{"compound": "SrInB2O6", "space_group": "#148", "system": "Al incorporated on the B sublattice (Al(B)), site fraction 1/8", "method": "PET-OMat-S (machine-learned potential)", "ΔE_sub [eV]": -0.1}
{"compound": "InGa3PSb3", "space_group": "#1", "system": "As incorporated on the Sb sublattice (As(Sb)) (next to 3 Ga and 1 In), site fraction 1/12", "method": "PET-MAD-S 1.6 (machine-learned potential)", "ΔE_sub [eV]": -0.5}
{"compound": "CsRbAs3", "space_group": "#69", "system": "Sr incorporated on the Cs sublattice (Sr(Cs)), site fraction 1/6", "method": "optB88-vdW", "remark": "doubtful: it includes the strain energy of another functional's geometry", "ΔE_sub [eV]": 0.3}
{"compound": "chalcopyrite cadmium germanium diarsenide", "system": "Si incorporated on the As sublattice (Si(As)), site fraction 1/16", "method": "MS0", "remark": "doubtful: it includes the strain energy of another functional's geometry", "ΔE_sub [eV]": 1.4}